formula, symmetry, functional, density of states within about 0.4 eV of the Fermi level [states/eV per atom], spin polarisation near the Fermi level [%], largest spin moment on one atom [μB]
MoVS₄, "P6̄m2, hexagonal", PBE+D3(BJ), 0.295, -19.08, 0.604